Computed values

Crystal & Space group & Case & Method & Remark & Cell parameter a [Å] & Unit-cell parameter c [Å] & Average distance from the dopant site to its 8 nearest neighbors [Å] & ΔV$_{atom}$/V$_{atom}$ [%] \\
\hline
RhCo$_5$Al$_6$ intermetallic & P4/mmm & point defect Sn$_{\mathrm{Al}}$ (site 1 of 3), sublattice concentration 1/24 & r2SCAN & doubtful: the cells may be in different spin or electronic states, so their differences needn't come from the stated change & 2.892 & 17.02 & 2.530 & 2.235 \\